First-principles data

When the binding of C₂H₄O₂ to [Ge(OH)₄] in water to give [Ge(C₂H₃O₂)(OH)₃(H₂O)] (ligand, in any protonation state: acetate) is calculated with r²SCAN-D4/SMD//B3LYP-D4 with no outer waters (remark: not checked against measurements, and ωB97M-V/SMD's mean absolute error on binding constants is 8.1 log units), the log10 of the equilibrium constant at 25 °C is -4.6. We ran ωB97M-V/SMD//B3LYP-D4 with 12 explicit outer waters plus a DLPNO-CCSD(T) correction found without them on the formation of [TiO(C₃H₂O₄)(H₂O)₃] from [Ti(OH)₄(H₂O)₂] and C₃H₄O₄ in aqueous solution with release of 2 H₂O (ligand, in any protonation state: malonate) (remark: not checked against measurements, and ωB97M-V/SMD's mean absolute error on binding constants is 1.8 log units) and found that its log10 of the equilibrium constant at 25 °C is 18.4. When the aqueous equilibrium [WO2Cl(OH)(H2O)2] + Cl⁻ + H⁺ ⇌ [WO2Cl2(H2O)2] + H2O is calculated with r²SCAN-D4/SMD//B3LYP-D4 with no outer waters and a literature proton hydration energy (remark: not checked against measurements, and ωB97M-V/SMD's mean absolute error on binding constants is 8.1 log units), the log10 of the equilibrium constant at 25 °C is 2.4. We ran DLPNO-CCSD(T)/CBS//B3LYP-D4 plus ωB97M-V/SMD solvation with no outer waters on the formation of [NbO(C₃H₂O₄)(OH)(H₂O)₂] from [NbO(OH)₃(H₂O)₂] and C₃H₄O₄ in aqueous solution with release of 2 H₂O (ligand, in any protonation state: malonate) (remark: not checked against measurements, and ωB97M-V/SMD's mean absolute error on binding constants is 8.1 log units) and found that its log10 of the equilibrium constant at 25 °C is 4.7. We ran ωB97M-V/SMD//B3LYP-D4 with 12 explicit outer waters plus a DLPNO-CCSD(T) correction found without them on the aqueous equilibrium [TaO(OH)3(H2O)2] + C4H4O4 ⇌ [Ta(C4H2O4)(OH)3(H2O)] + 2 H2O (ligand, in any protonation state: maleate) (remark: not checked against measurements, and ωB97M-V/SMD's mean absolute error on binding constants is 1.8 log units) and found that its log10 of the equilibrium constant at 25 °C is -0.4. When the aqueous equilibrium [WO2(OH)2(H2O)2] + C4H6O5 ⇌ [WO(C4H4O5)(OH)2] + 3 H2O (ligand, in any protonation state: L-malate) is calculated with ωB97M-V/C-PCM//B3LYP-D4 with no outer waters (remark: not checked against measurements, and ωB97M-V/SMD's mean absolute error on binding constants is 8.1 log units), the log10 of the equilibrium constant at 25 °C is 7.1. We ran LC-ωPBE-D3(BJ)/SMD//B3LYP-D4 with no outer waters on the aqueous-phase conversion of [WO₂F₃(H₂O)]⁻ to [WOF₄(OH)]⁻ by HF with release of H₂O (remark: not checked against measurements, and ωB97M-V/SMD's mean absolute error on binding constants is 8.1 log units) and found that its log10 of the equilibrium constant at 25 °C is 3.7. We ran ωB97M-V/SMD//B3LYP-D4 with no outer waters on the aqueous equilibrium [MoO3(OH)]⁻ + C2H2O4 ⇌ [MoO2(C2O4)(OH)(H2O)]⁻ (ligand, in any protonation state: oxalate) (remark: not checked against measurements, and ωB97M-V/SMD's mean absolute error on binding constants is 8.1 log units) and found that its log10 of the equilibrium constant at 25 °C is 7.4 and its standard Gibbs energy of reaction at 25 °C is -42.2 kJ/mol.